DFT results

compound	symmetry	theory	shear modulus G [GPa]	Young's modulus [GPa]
ilmenite magnesium metastannate	-	r²SCAN	84.6	216
YHf5N4	C2/m	r²SCAN	115	289
NaGeSbTe3	P3m1	r²SCAN	21	53
Zr₃Cd₃O	Fd-3m, cubic	r²SCAN	60	153
PbIn₂S₄	C2/m, monoclinic	r²SCAN	24	62
Ag₁₈PdN₆Se₅O₁₈	P1, triclinic	r²SCAN	11	32
CaGe₃	I4/mmm, tetragonal	r²SCAN	35	86
Ca3YTe4	R-3m	r2SCAN+rVV10	30	74
AgIrF₆	R-3, rhombohedral	r²SCAN	8	21
AgCd₂AlS₄	I-42m, tetragonal	r2SCAN+rVV10	18	49
DyCoB	P4/nmm, tetragonal	r2SCAN+rVV10	69	168
CsZnF₄	P4/mmm, tetragonal	r²SCAN	26	66
Cu₂HgO₄	I4₁/a, tetragonal	r2SCAN+U	43	118
La₃AlSe₆	Cmc2₁, orthorhombic	r²SCAN	21	56
Pt₄Si	P4/nmm, tetragonal	r²SCAN	72	197
Ti₃Se₄	P6₃/m, hexagonal	PBEsol	48	116